{"compound": "ScCrN2", "space_group": "R-3m", "system": "at 600 K", "method": "r²SCAN", "cutoff frequency for 50% of the phonon heat transport [1/cm]": 157, "cutoff frequency for 90% of the phonon heat transport [1/cm]": 363}